Simulation summary

We ran r2SCAN meta-GGA on a neutral vacant silver site (Vac_Ag) in tetragonal TlAgMgHgS₄ (I4̄) (Ag-rich growth conditions) and found that its defect formation energy is 1.4 eV.